First-principles data

ordered W1.5Mo0.5CuAl5 in P4/mmm, tetragonal by r2SCAN meta-GGA -> calculated band gap 0.0 eV
Sc4GeSe3 in Cmmm, orthorhombic by MS2 -> calculated band gap 0.0 eV
ordered HfTe0.25Se0.75 in C2, monoclinic, +1.6% biaxial strain in the (010) plane by HSE06 hybrid DFT -> calculated band gap 0.0 eV
Pb5Si4C3 in Pm, monoclinic, at 2 GPa by HSE06 hybrid DFT -> calculated band gap 0.0 eV
Ga2Mg5Eu in Immm, orthorhombic by DFT (PBEsol) -> calculated band gap 0.0 eV
Na3SbF6 in R3 by HSE06 hybrid DFT -> calculated band gap 5.5 eV
SiH2Br2 in C2/c, monoclinic, at 4 GPa by HSE06+D3 -> calculated band gap 5.8 eV
AsFBr2 in Cm, monoclinic, on the lattice of AsFCl2 by DD-RSH-CAM -> calculated band gap 4.1 eV